First-principles data

[SevenNet-l3i5 (machine-learned potential)] MgSb2 (space group Cmce) (remark: without LO-TO splitting): top optical phonon = 228 cm-1
[PET-OMAD-S (machine-learned potential)] orthorhombic Sr₃Au₆Zn₃AlGa₂ (space group F222), -0.5% biaxial strain parallel to (010): volume = 20.9 Å³/atom
[rVV10] triclinic C₄H₅NO₄Se (space group P-1), +2.4% strain applied along the [010] axis (remark: doubtful: a label or description may not fit the structure that was computed): energy relative to the unstrained cell = 0.144 meV/atom, uniaxial stress, positive in tension = 0.192 GPa
[rVV10] monoclinic WSnS₄ (space group Cm): volume = 21.9 Å³/atom
[PBEsol] MgPt6Ga (space group P4/mmm): volume = 14.8 Å³/atom
[PBEsol] cubic TaRuCoGa (space group F-43m), -1% biaxial strain parallel to (111): net moment = 0.24 μB/atom
[r2SCAN] trigonal Cd₂Zn₄S₅Se (space group P3m1): lattice constant a = 3.934 Å, lattice constant c = 19.65 Å, density = 4.576 g/cm³, mean distance to the nearest neighbour = 2.394 Å
[HSE12s] Mg5Au3 (space group Cmmm): density of states within about 0.2 eV of the Fermi level = 0.240 states/eV per atom
[TM] orthorhombic Ni₂AgSn (space group Ama2), at a pressure of 2 GPa: calculated band gap = 0.00 eV
[HSE06] monoclinic PbGe₃Te₄ (space group Pm): mean distance from the Pb site to its 8 nearest neighbours = 3.461 Å
[LDA] cubic WRhCoCu (space group F-43m): density of states within about 0.2 eV of the Fermi level = 0.967 states/eV per atom, mean Fermi velocity = 2.149 10⁵ m/s
[PBEsol+D3] orthorhombic MgCd₅S₆ (space group C222) (remark: doubtful: it includes the strain energy of another functional's geometry): energy of formation = -0.82 eV/atom